| Compound | Case | Functional | Remark | Result |
|---|---|---|---|---|
| interstitial-type O defect near the boundary of non-crystalline ZrO2 on non-crystalline Al2O3 | a-ZrO2 side, 2.7 Å from interface 1, nearest neighbors 1 Al and 1 O (q = +2), 3 Al (q = -2) | HISS | one site in one model; the glass itself may hold the carrier; includes a wider rearrangement of the stack; the defect moves or rebonds away from this site; its depth differs with its charge; the same calculation in HSE06 missed its lab check | thermodynamic charge-state transition energy (+2/+1) measured from the valence band top of amorphous ZrO2 0.73 eV |
| interstitial-type O defect near the boundary of non-crystalline ZrO2 on non-crystalline SiO2 | located 0.4 Å inside the amorphous ZrO2 layer from interface 1, coordinated by 1 O + 1 Zr at charge +2 and by 1 Si + 1 Zr at charge -2 | HISS | one site in one model; a metastable level in HSE06; includes a wider rearrangement of the stack; not converged with the cell's size; the same calculation in HSE06 missed its lab check | thermodynamic charge-state transition energy (+1/-2) measured from the valence band top of amorphous ZrO2 1.79 eV; thermodynamic charge-state transition energy (0/-1) measured from the valence band top of amorphous ZrO2 2.08 eV; thermodynamic charge-state transition energy (-1/-2) measured from the valence band top of amorphous ZrO2 1.60 eV |